DFT results

hydrogen-terminated silicon (111) with one hydrogen atom on every surface atom, band of the Si-Si stretch of Si bonded to three C and Si (mixed with the motion of the slab's own bonds; one mode per cell) at the reacting site after the step Si-H* + SiMe3(NMe2) → Si-SiMe3* + HNMe2, 1.2 nm² surface cell
functional: DFT-PBEsol
remark: not checked against measurements; the product may have lower forms; less sure, as it couples to atoms that were held; rough, from few k-points
integrated IR absorption intensity per cell, summed over both in-plane polarisations: 0.0 km/mol

hydroxylated (101) face of α-cristobalite SiO2 with 4.9 OH nm⁻² present as single silanols, band of the umbrella of CH3 bonded to N (2 modes per cell) at the reacting site after the step O-H* + Mo(NtBu)2(NMe2)2 → O-Mo(NtBu)2(NMe2)* + HNMe2, 1.6 nm² surface cell
functional: DFT-PBEsol
remark: not checked against measurements; the product may have lower forms; rough, from few k-points
integrated IR absorption intensity per cell, summed over both in-plane polarisations: 4.2 km/mol

(0001) face of beta-Si3N4 carrying 6.0 NH2 sites and 6.0 NH sites per nm², band of the scissor of NH2 bonded to Si (2 modes per cell) at the reacting site after the step N-H* + Si(nPr)Cl3 → N-Si(nPr)Cl2* + HCl, 1.5 nm² surface cell
functional: r²SCAN+rVV10
remark: not checked against measurements; the product may have lower forms
IR intensity per cell with the field normal to the surface: 30 km/mol

OH-covered monoclinic HfO2(-111) (2.3 terminal OH nm⁻², 2.3 bridging OH nm⁻²), band of the O-H stretch of hydrogen-bonded OH bonded to two Hf (2 modes per cell) at the reacting site before the step O-H* + SiMe3(NMe2) → O-SiMe3* + HNMe2, 1.3 nm² surface cell
functional: DFT-PBEsol
remark: not checked against measurements; rough, from few k-points
integrated IR absorption intensity per cell, summed over both in-plane polarisations: 5000 km/mol

clean (0001) surface of ruthenium, band of the symmetric Ru-N stretch of NH2 bonded to two Ru (mixed with the skeletal bend at Ru bonded to N and 9 Ru; one mode per cell) at the reacting site after the step NH3 → NH2* + H* (NH3 dissociates at a bond to H), 1.0 nm² surface cell
functional: r²SCAN+rVV10
remark: not checked against measurements; the product may have lower forms
IR intensity per cell with the field normal to the surface: 0.6 km/mol

(NH2 + H)/AlN(10-10) at full coverage (one NH2 atop each surface Al, one H atop each surface N), band of the antisymmetric C-H stretch of CH3 bonded to N (mixed with the C-H stretch of CH3 bonded to N; the lower in wavenumber of 2 such; 5 modes per cell) at the reacting site after the step N-H* + Hf(NMe2)4 → N-Hf(NMe2)3* + HNMe2, 0.9 nm² surface cell
functional: DFT-PBEsol
remark: not checked against measurements; the product may have lower forms
IR intensity per cell with the field normal to the surface: 84 km/mol

amorphous Al2O3 with 7.2 OH per nm², band of the O-H stretch of OH bonded to two Al (the 2nd highest in wavenumber of 3 such; one mode per cell), 1.1 nm² cell
functional: DFT-PBEsol
remark: not checked against measurements; one small patch, and a learned potential made the glass
IR intensity per cell with the field normal to the surface: 48 km/mol

amorphous Si2N2O with 1.7 NH2, 3.4 OH and 3.4 NH per nm², band of the N-H stretch of NH bonded to two Si (2 modes per cell), 1.2 nm² cell
functional: DFT-PBEsol
remark: not checked against measurements; one small patch, and a learned potential made the glass
IR intensity per cell with the field normal to the surface: 41 km/mol

H-terminated Ge(100)-(2×1) (one H per dimer atom), band of the antisymmetric N-C stretch of CH3 bonded to N (mixed with the skeletal bend at Ge bonded to three Ge and N; rock of CH3 bonded to N; one mode per cell) at the reacting site after the step Ge-H* + SiMe3(NMe2) → Ge-NMe2* + SiHMe3, 1.3 nm² surface cell
functional: DFT-PBEsol
remark: not checked against measurements; the product may have lower forms; rough, from few k-points
integrated IR absorption intensity per cell, summed over both in-plane polarisations: 190 km/mol